formula, space group, functional, result
KAmPo2, R-3m, r2SCAN+rVV10, plasma frequency 1.90 eV; rms Fermi velocity 2.49 ×10⁵ m/s; resistivity times mean free path 37.6 ×10⁻¹⁶ Ω m²; lowest plasma frequency 0.13 eV; highest plasma frequency 2.33 eV; resistivity times mean free path along best axis 25.2 ×10⁻¹⁶ Ω m²
TaFe2Ni9, P4/mmm, r²SCAN, plasma frequency 2.60 eV; rms Fermi velocity 2.43 ×10⁵ m/s; resistivity times mean free path 23.0 ×10⁻¹⁶ Ω m²; lowest plasma frequency 1.40 eV; highest plasma frequency 3.02 eV; resistivity times mean free path along best axis 16.1 ×10⁻¹⁶ Ω m²
SrLaPdGe2, C2/m, r²SCAN, plasma frequency 2.42 eV; rms Fermi velocity 3.18 ×10⁵ m/s; resistivity times mean free path 29.5 ×10⁻¹⁶ Ω m²; lowest plasma frequency 1.79 eV; highest plasma frequency 3.02 eV; resistivity times mean free path along best axis 21.8 ×10⁻¹⁶ Ω m²
NbRhGe, P-6m2, r²SCAN, plasma frequency 3.00 eV; rms Fermi velocity 4.50 ×10⁵ m/s; resistivity times mean free path 27.0 ×10⁻¹⁶ Ω m²; lowest plasma frequency 1.99 eV; highest plasma frequency 3.39 eV; resistivity times mean free path along best axis 22.6 ×10⁻¹⁶ Ω m²
BaSr3Zn, Pm-3m, r²SCAN, plasma frequency 1.98 eV; rms Fermi velocity 3.91 ×10⁵ m/s; resistivity times mean free path 52.5 ×10⁻¹⁶ Ω m²; spin polarisation of current 96 %
VMoPt2, P4/mmm, r²SCAN, plasma frequency 4.91 eV; rms Fermi velocity 4.40 ×10⁵ m/s; resistivity times mean free path 10.6 ×10⁻¹⁶ Ω m²; lowest plasma frequency 4.61 eV; highest plasma frequency 5.46 eV; resistivity times mean free path along best axis 9.71 ×10⁻¹⁶ Ω m²
Zr4IrPd3, Pm, r²SCAN, plasma frequency 2.81 eV; rms Fermi velocity 2.86 ×10⁵ m/s; resistivity times mean free path 19.0 ×10⁻¹⁶ Ω m²; lowest plasma frequency 2.59 eV; highest plasma frequency 3.07 eV; resistivity times mean free path along best axis 16.1 ×10⁻¹⁶ Ω m²
Ba2Ga3Si, Fmmm, r²SCAN, plasma frequency 1.79 eV; rms Fermi velocity 2.90 ×10⁵ m/s; resistivity times mean free path 48.5 ×10⁻¹⁶ Ω m²; lowest plasma frequency 1.38 eV; highest plasma frequency 2.04 eV; resistivity times mean free path along best axis 40.1 ×10⁻¹⁶ Ω m²
Pt9CuSn2, P4/mmm, r²SCAN, plasma frequency 3.67 eV; rms Fermi velocity 3.17 ×10⁵ m/s; resistivity times mean free path 12.7 ×10⁻¹⁶ Ω m²; lowest plasma frequency 2.73 eV; highest plasma frequency 4.05 eV; resistivity times mean free path along best axis 10.6 ×10⁻¹⁶ Ω m²
La2RhIrB2N2, P-4m2, r²SCAN, plasma frequency 3.68 eV; rms Fermi velocity 6.28 ×10⁵ m/s; resistivity times mean free path 24.1 ×10⁻¹⁶ Ω m²; lowest plasma frequency 3.49 eV; highest plasma frequency 3.77 eV; resistivity times mean free path along best axis 22.8 ×10⁻¹⁶ Ω m²
Y3Ni4Si4, Immm, r²SCAN, plasma frequency 3.99 eV; rms Fermi velocity 4.09 ×10⁵ m/s; resistivity times mean free path 13.3 ×10⁻¹⁶ Ω m²; lowest plasma frequency 3.34 eV; highest plasma frequency 4.34 eV; resistivity times mean free path along best axis 10.7 ×10⁻¹⁶ Ω m²
Ca2Pt3Al9, C2/c, r²SCAN, plasma frequency 3.08 eV; rms Fermi velocity 6.28 ×10⁵ m/s; resistivity times mean free path 34.6 ×10⁻¹⁶ Ω m²; lowest plasma frequency 1.96 eV; highest plasma frequency 3.51 eV; resistivity times mean free path along best axis 26.7 ×10⁻¹⁶ Ω m²
Ba3Zn9Al2, Immm, r²SCAN, plasma frequency 3.10 eV; rms Fermi velocity 4.47 ×10⁵ m/s; resistivity times mean free path 25.7 ×10⁻¹⁶ Ω m²; lowest plasma frequency 2.59 eV; highest plasma frequency 3.68 eV; resistivity times mean free path along best axis 19.9 ×10⁻¹⁶ Ω m²
Na5IrO6, C2/m, r²SCAN, plasma frequency 1.12 eV; rms Fermi velocity 1.18 ×10⁵ m/s; resistivity times mean free path 49.1 ×10⁻¹⁶ Ω m²; lowest plasma frequency 0.87 eV; highest plasma frequency 1.40 eV; resistivity times mean free path along best axis 33.4 ×10⁻¹⁶ Ω m²
Pd8Bi4S, Pmm2, r²SCAN, plasma frequency 3.45 eV; rms Fermi velocity 4.11 ×10⁵ m/s; resistivity times mean free path 18.5 ×10⁻¹⁶ Ω m²; lowest plasma frequency 1.77 eV; highest plasma frequency 4.36 eV; resistivity times mean free path along best axis 11.9 ×10⁻¹⁶ Ω m²
AgTa2S4, P3m1, r2SCAN+rVV10, plasma frequency 2.55 eV; rms Fermi velocity 3.68 ×10⁵ m/s; resistivity times mean free path 28.2 ×10⁻¹⁶ Ω m²; lowest plasma frequency 0.61 eV; highest plasma frequency 3.10 eV; resistivity times mean free path along best axis 19.2 ×10⁻¹⁶ Ω m²